DFT results

Q: What does HSE06 ΔSCF on r²SCAN geometries give for the S-N pair ($\mathrm{S_{Ge}}$–$\mathrm{N_{Ge}}$) in Ge (at the measured lattice, charge +1, atom: N with 3 Ge at 1.94 to 1.95 Å, part of the defect) (remark: such values missed their lab check; one k-point can split like atoms by about 0.3 eV)?
A: The N 1s binding energy minus that of nitrogen substituting for germanium in charge state -1 is 0.57 eV.

Task: estimate the HSE06 ΔSCF on r²SCAN+rVV10 geometries result for an N atom (bonded to H and 2 C, and to Al of the surface; donating an H bond to N) of intact adsorbed HNMe2 on bare AlN(10-10) (coverage 1.08 per nm²) (remark: not checked against measurements).
Answer: core-level N 1s binding-energy shift (relative to N bonded to H and 2 C in gaseous HNMe2) 0.46 eV